Formula, Symmetry, System, Functional, Remark, Result
reaction AlI₂* + NiCl₂* → AlClI₂* + NiCl* on the Al-terminated NiAl(100) surface, -, -, RPBE//rev-vdW-DF2, an adsorbate has partly split, activation energy relative to the separately adsorbed reactants 0.55 eV
BN, F-43m, "Co on B's site, charge 0, spin 1, about Cs symmetry, nucleus: B with 4 N at 1.53 to 1.58 Å, 2.6 Å from the atom with the most spin, mean of 2 alike", HSE06, "the sign means little, as η is near 1", boron-11 quadrupole coupling constant (QCC) 0.22 MHz; EFG asymmetry parameter η 0.99
Ca/Nb co-doped tetragonal HfO₂ (P42/nmc) with 3.12% Ca and 6.25% Nb on the cation sites, -, "zero pressure, one Hf₂₉Nb₂CaO₆₄ SQS", HSE06 on r2SCAN+rVV10 geometries, "not checked against measurements; the tetragonal cell is distorted, and is tetragonal only on average", "offset of the highest occupied level from that of the polar Pca2_1 phase, aligned at the anions -0.07 eV; ΔEC relative to the polar Pca21 phase (aligned at the anions) 0.18 eV"
unbroken Hf-O bond near the interface of monoclinic HfO₂(001) on top of amorphous SiO₂, -, "0.1 Å into the monoclinic HfO2 from interface 2, total charge 0, reaction: among the atoms of Hf-O + H2, a step that breaks Si-O and H-H and forms Si-H, Si-O and O-H", HSE06, one path at one site in one model; a more direct path may be much lower; not checked against measurements, activation energy of the forward reaction 2.18 eV; energy of the transition state relative to the final state 0.90 eV
m-zirconium dioxide, -, "O-site F neighboring Zr-site Si, charge 0, spin 1/2, on the O site with 4 Zr at a mean 2.21 Å, about C1 symmetry, nucleus: F with 3 Zr at 2.21 to 2.33 Å and 1 O at 2.48 Å, part of the defect, 2.76 Å from the atom with the most spin", HSE06, this charge is never the stable one; in a test radical the isotropic part was over 25% off the all-electron value, smallest-magnitude ¹⁹F HFC tensor principal component 250 MHz; middle-magnitude ¹⁹F HFC tensor principal component 251 MHz; principal value of A(¹⁹F) with the largest magnitude 345 MHz; AFC^core(¹⁹F) -15.8 MHz
germanium, -, "substitutional P neighboring substitutional Sb, total magnetic moment 0 μB for q = +2 and 1 μB for q = +1", HISS, one charge is never the lowest (negative U); the pair isn't bound at some charges, ΔQ in the one-dimensional configuration coordinate diagram (+2/+1) 2.67 amu^½ Å; peak atomic displacement for the +2/+1 charge-state pair 0.23 Å
3C-silicon carbide, "F4̄3m, cubic", "Si-site Al neighboring a vacancy on the C sublattice, 3C polytype, charge 0, spin 1/2, about Cs symmetry, nucleus: C with 4 Si at 1.87 to 1.89 Å, 1.87 Å from the atom with the most spin, mean of 2 alike", r2SCAN on HSE06 geometries, in a test radical the isotropic part was over 25% off the all-electron value, isotropic HFCC for ¹³C 19.7 MHz; dipolar ¹³C hyperfine coupling constant T (A∥ = a_iso + 2T) 4.23 MHz
gaseous Cr(C6H6)(CO)2, -, name: (benzene)dicarbonylchromium, B2GP-PLYP-D3(BJ)//ωB97X-D3(BJ), a ground state's spin is unsure; spin-contaminated, electronic energy difference (singlet minus triplet) -1.10 eV
HfB2, P6/mmm, "Pt on B's site, rich limits set by the pure elements or spontaneous vacancies, ignoring other compounds", r2SCAN, not checked against measurements; may not be converged with the cell's size, "Pt impurity formation energy in the Hf-rich limit, referenced to bulk Pt 2.30 eV; Pt impurity formation energy in the B-rich limit, referenced to bulk Pt 3.90 eV"
β-Si₃N₄(0001) passivated by 6.0 NH₂ and 6.0 NH per nm², -, "etch step (*N)2SiF2 + HF(g) + H2O(g) → (*N)SiF3 + *NH + H2O(g) (HF breaking the Si-N back bond, with H2O as the proton's relay; once the site has reacted with 1 HF; the site also has a dative bond to *NH2), cell area 1.50 nm²", ωB97M-V//r2SCAN+rVV10, r2SCAN+rVV10 missed its lab check on barriers; a higher saddle may lie on the way; a lower path may exist, intrinsic barrier from the adsorbed state 1.18 eV; ETS relative to the separated reactants -0.06 eV; reverse activation energy from the adsorbed products 1.09 eV
ditungsten carbide, "P3̄1m, trigonal", "Sb solute, chemical-potential range limited by precipitation of the pure elements or by vacancies forming spontaneously, without other compounds as competing phases", PBEsol on r2SCAN geometries, "not checked against measurements; a lower, disordered structure isn't counted; this route is in doubt", "equilibrium Ea for interstitial diffusion from the ground-state site, W-rich 4.86 eV; equilibrium Ea for interstitial diffusion from the ground-state site, C-rich 4.97 eV"
Si-N cleavage reaction in the SiN_x wet etch by aqueous HF (model cluster SiF₃-N(SiH₃)₂), -, "plus 6 explicit H2O, etchant conc. 1 M, proceeding associatively", ωB97M-V/SMD//B3LYP-D4, this method missed its lab check, "relative Gibbs energy of intermediate 4 (adduct, 25 °C, separated reactants taken as zero) -27.4 kJ/mol; free-energy difference at 25 °C (fifth transition state, with Si–N cleavage, minus separated reactants) -14.4 kJ/mol; Gibbs energy ΔG of the post-reactive complex relative to the reactants at infinite separation (25 °C) -34.1 kJ/mol"
a-InGaZnO (In:Ga:Zn = 3:1:1), -, "Zn atom (bonded to 4 O; 2.37 Å from the defect) at interstitial H (charge +1; as a hydroxyl; nearest metals Zn at 2.4 Å, Zn at 2.4 Å, In at 2.7 Å, In at 2.9 Å and Ga at 3.0 Å)", r2SCAN, "not checked against measurements; a learned potential made the glass; without the cell's charged background, about 0.2 eV higher per unit of positive charge; with the core hole its sign may differ", initial-state Zn 1s core-level shift (CLS) from the mean Zn binding energy in the defect-free film -0.18 eV; initial-state Zn 1s core-level binding energy shift relative to the same atom in the defect-free structure -0.07 eV
In-Zn-O in the amorphous phase (In:Zn at. ratio 5:1), -, "O atom (bonded to 4 In; 3.48 Å from the defect) at interstitial H (charge +1; as a hydroxyl; nearest metals In at 2.6 Å, In at 2.7 Å, In at 2.8 Å, In at 2.9 Å and In at 3.0 Å)", HSE06 on r2SCAN geometries, "such values missed their lab check; a learned potential made the glass; the sign means little, as η is near 1", ¹⁷O quadrupolar coupling constant C_Q -2.15 MHz
reaction CO* → C* + O* on Ru/Si-terminated CsCl-type RuSi(110) precovered with 6.2 CO per nm², -, A = 0.97 nm², RPBE//rev-vdW-DF2, not checked against measurements, "reaction energy relative to isolated adsorbed species, without coadsorbate interactions 0.78 eV"
gallium nitride, -, "Ga-site Nb, defect charge +1, spin moment 1 μB, scattering by free carriers excluded, direction-averaged", PBEsol (partly with r2SCAN force constants) + T-matrix and Boltzmann transport, "the same calculation in r2SCAN missed its lab check on dopants that give free carriers; the defect's scattering is probably a little low; leaves out scattering by the defect's spin or reorientation; from a small supercell, whose images affect the defect strongly; sensitive to a small gap between the defect's levels", "defect concentration giving ΔκL/κL,0 = −10% at 300 K 4.9e+18 cm⁻³; defect concentration giving ΔκL/κL,0 = −50% at 300 K 8.1e+19 cm⁻³"
a bilayer of HfSSe (S-Hf-Se from the bottom) on SnS2 with its upper layer shifted 7/12 of the cell's long diagonal from AbC CbA stacking, -, "sites lettered from the bottom, anions in capitals, strained to a common lattice, AbC AcB is at 1/3", r2SCAN+rVV10, not checked against measurements, ΔE vs. AbC AcB stacking -1.08 meV per unit cell; vertical separation between the closest atomic planes of neighboring layers 3.112 Å; change in electrostatic potential from the bottom vacuum to the top vacuum -41.4 mV
amorphous phase of Al₂SiO₅, -, one Kr atom, rev-vdW-DF2 on r2SCAN+rVV10 geometries, not checked against measurements; a learned potential made the glass; in some cells counted from a lower form of the glass, "ΔE_sol (free gas → lowest-energy site, negative if exothermic, median over 5 cells) 0.66 eV"
bare W(110), -, "ordered monolayer of the phosphonic acid C6H2F5O3P (R-PO(OH)2 → RPO3H* + ½ H2, R = pentafluorophenyl)", r2SCAN+rVV10 on rev-vdW-DF2 geometries, "not checked against measurements; a small difference, which magnifies errors", grafting energy per additional molecule between grafting densities of 2.83 and 3.54 nm⁻² (negative = favourable) -3.6 eV; grafting energy per additional molecule between grafting densities of 3.54 and 4.04 nm⁻² (negative = favourable) -5.0 eV
molybdenite (molybdenum disulphide), "P6₃/mmc, hexagonal", S-site Cl, HSE06, this method missed its lab check, lowest stable charge state q 0.00 e
Langmuir–Hinshelwood step Al(N(CH₃)₂)3* + NiCl₂* → Al(N(CH₃)₂)3Cl* + NiCl* on the Al-terminated Ni₂Al₃(101̄1) slab, -, -, rev-vdW-DF2, this method missed its lab check, activation energy relative to the separately adsorbed reactants 1.15 eV
clean bixbyite Y₂O₃(111) surface, -, "etch step *OH + *OH → *O + H2O(g) (H2O forming from OH and a neighbouring OH; once the site has reacted with 2 HBr), in-plane cell area of 1.94 nm²", transition-state theory on rev-vdW-DF2//r2SCAN+rVV10, not checked against measurements; the initial surface may have a lower form; the products lie above the transition state; the saddle may be that of another motion, log10 of the barrier-crossing rate constant in s⁻¹ at 25 °C -21.9; log10 of the barrier-crossing rate constant in s⁻¹ at 250 °C -6.7; log10 of the barrier-crossing rate constant in s⁻¹ at 600 °C 1.3
ordered Hf₀.₅Zr₀.₅O₂, "Pc, monoclinic", "Hf-site Rh, total magnetic moment 2 μB for q = +1 and 1 μB for q = 0", HSE06, such energies were too low in their lab check, "vertical optical emission energy, conduction band to defect, charge +1 before capture 3.52 eV; vertical defect-to-conduction-band transition energy, initial charge 0 5.43 eV"
elementary step CH₃CH* + O* → CH₂CH* + OH* on Rh(100), -, -, r2SCAN+rVV10//rev-vdW-DF2, "the same calculation in rev-vdW-DF2 missed its lab check; a lower path, on which other bonds change too, may exist", activation energy relative to the separately adsorbed reactants 1.25 eV
a-InGaZnO (In:Ga:Zn = 1:4:1), -, "Ga atom (bonded to 5 O; 3.86 Å from the defect) at interstitial H (charge +1; as a hydroxyl; nearest metals Zn at 2.4 Å, Ga at 2.6 Å, In at 2.7 Å, Ga at 2.9 Å and Ga at 3.3 Å)", LAK on r2SCAN geometries, such values missed their lab check; a learned potential made the glass, quadrupole interaction constant C_Q of the ⁷¹Ga nucleus -26.2 MHz
V_O close to the interface in GeO₂/Ge(001) model 2, -, "1.5 Å into the Ge from interface 1, total charge 0, reaction: Ge-Ge + H2 → Ge-H + H-Ge", HISS, one path at one site in one model; the products have a lower arrangement; not checked against measurements, "final-state energy on the reaction path, measured from the unreacted neutral site and isolated H₂ 1.29 eV"
α-quartz silica, -, "Si-site Ge neighboring a K interstitial defect, charge 0, spin 1/2, about C1 symmetry, nucleus: O with 1 Si at 1.59 Å and 1 Ge at 1.84 Å, 1.84 Å from the atom with the most spin", HSE06, this charge is never the stable one, ¹⁷O Fermi contact term -135 MHz; anisotropic part b of the ¹⁷O hyperfine interaction (A∥ = a_iso + 2b) -27.7 MHz; ¹⁷O NQCC -4.29 MHz; EFG asymmetry parameter η 0.83; atomic spin population (Voronoi partitioning) 0.170 electrons; l = 0 projected spin population in the atom's PAW sphere 0.016 electrons
bare Cu(111), -, "C atom (bonded to 3 H and C; C-C 1.51 Å; one of 6 alike) of intact adsorbed Ti(OiPr)4, coverage 0.67 per nm²", PBEsol ΔSCF on r2SCAN+rVV10 geometries, "its lab check passed, but had no case like this; the hole is probably overscreened in this small cell", "binding energy of the C 1s photoemission line (zero at the Fermi level, calibrated using one measured line) 285.16 eV"
post-reaction complex of the ligand exchange TaH₃(CH₃O)₂ + AlH₃ → TaH₄(CH₃O) + AlH₂(CH₃O) in the gas phase, -, singlet state, ωB97X-D3(BJ), -, relative entropy at 298 K and 1 bar (vs. separated reactants) -160.3 J/(mol K); Ta–Al bond length (additional bond between the reactants) 2.95 Å; order of the additional tantalum-aluminum bond between the two reacting species from Mayer analysis 0.19; q_Hirshfeld (first reactant fragment) 0.08 e
reaction Zr(CH3O)(MeCp)2(CH2)* → Zr(CH3O)(MeCp)2* + CH2* on Al-terminated D023-ZrAl3(110), -, -, rev-vdW-DF2, this method puts whole depositions too far uphill, "reaction energy relative to isolated adsorbed species, without coadsorbate interactions -0.23 eV"
bixbyite indium(III) oxide, -, "In-site Os, 6-coordinate In site, mean In–O bond length 2.18 Å, spin-only moments 3 μB (charge +2) and 2 μB (charge +1)", r2SCAN, -, ΔQ in the one-dimensional configuration coordinate diagram (+2/+1) 1.41 amu^½ Å; peak atomic displacement for the +2/+1 charge-state pair 0.09 Å
gas-phase dissociative electron attachment e⁻ + Hf(NMe2)(OH)3 → Hf(NMe2)(OH)2 + OH⁻, -, -, CCSD(T)//ωB97X-D3(BJ), not checked against measurements, thermochemical onset at 0 K 3.85 eV